## tetragonal InAuCuPt (space group I-4m2)
r2SCAN results
resistivity × MFP, worst axis: 13.2 ×10⁻¹⁶ Ω m²

## orthorhombic AlInLa2 (space group Imm2)
r2SCAN results
resistivity × MFP, worst axis: 23.9 ×10⁻¹⁶ Ω m²

## In3Ga5 (space group P4/mmm)
r2SCAN results
resistivity × MFP, worst axis: 8.53 ×10⁻¹⁶ Ω m²

## orthorhombic Ga3ZrSc (space group Cmcm)
r2SCAN results
resistivity × MFP, worst axis: 30.5 ×10⁻¹⁶ Ω m²

## monoclinic UMn2Na2Se6 (space group C2/m)
r2SCAN+rVV10 results
resistivity × MFP, worst axis: 781 ×10⁻¹⁶ Ω m²
transport spin polarization Pt: 100 %

## orthorhombic Mo3V5 (space group Cmmm)
r2SCAN results
resistivity × MFP, worst axis: 6.32 ×10⁻¹⁶ Ω m²

## MgPd6Zn (space group P4/mmm)
r2SCAN results
resistivity × MFP, worst axis: 8.51 ×10⁻¹⁶ Ω m²

## monoclinic RhCo2Zr8 (space group C2/m)
r2SCAN results
resistivity × MFP, worst axis: 31.0 ×10⁻¹⁶ Ω m²